Bi2Ba9Te6 (space group Cmcm)
functional: r²SCAN+rVV10
magnetic moment: 0.00 μB/atom